(111) cleavage with C occupying interstitial sites on the fracture plane in cubic Al (Fm$\bar{3}$m) (3.63 C atoms/nm² (1 per 4 primitive surface cells), charge-neutral supercell, cleaved between atomic layers 2.30 Å apart) was studied in r2SCAN, where its rigid separation energy (at a rigid opening of 2.2 Å) equals 1.975 J/m² and its rigid separation energy (rigidly separated, far apart) equals 2.247 J/m².